Calculations on a surface Al atom (bonded to 4 O, and to Cl of the adsorbate; 1.0 Å below the adsorbate-free surface's top heavy atom) beside reacted AlMe2Cl (split into C2H6Al (on Al and O) and Cl (on Al)) on Al₂O₃ (amorphous, bare surface) (adsorbed at a surface density of 0.90 × 10¹⁴ per cm²) with HSE06 ΔSCF on r²SCAN+rVV10 geometries (remark: its lab check passed, but had no case like this; one small patch, and a learned potential made the glass; its calibration, in a metal, may not carry over; other products may be lower) yield a core-level Al 2p3/2 binding energy (from the vacuum level of the adsorbate-free surface, calibrated to one measured line) of 80.34 eV.